First-principles data

RPBE-D3//r2SCAN+rVV10 gives octafluorocyclobutane adsorbed on fluorinated bixbyite In2O3(111), with 3.4 bridging F per nm² (coverage 0.56 per nm², intact) (remark: not checked against measurements) an adsorption energy, defined as E(adsorbate/surface) − E(surface) − E(free adsorbate) of -0.21 eV. r2SCAN+rVV10 predicts that the etch step (*NH)2(*O)Si(OH) + HF(g) + H2O(g) → (*NH)2SiF(OH) + *OH + H2O(g) (HF breaking the Si-O back bond, with H2O as the proton's relay) on amorphous Si2N2O with 1.7 NH2, 3.4 OH and 3.4 NH per nm² (at the Si that starts bonded to O at 1.62, O at 1.66, N at 1.70 and N at 1.73 Å, whose 1.66 Å bond breaks, 1.18 nm² cell) (remark: this method missed its lab check on barriers; a lower path may exist; its edge-sharing tetrahedra may be unusually reactive; one patch of a glass that a learned potential made; one site of one small amorphous model; the surface is metastable, as it has a lower form) has an energy barrier from the adsorbed reactants to the transition state of 2.31 eV, a saddle-point energy relative to the separated-reactant asymptote of 0.67 eV and a reverse barrier height measured from the adsorbed product state of 2.18 eV.